{"compound": "L10 IrV", "space_group": "P4/mmm", "method": "DFT (PBEsol)", "density of states within about 0.2 eV of the Fermi level [states/eV per atom]": 1.071, "mean Fermi velocity [10⁵ m/s]": 4.544}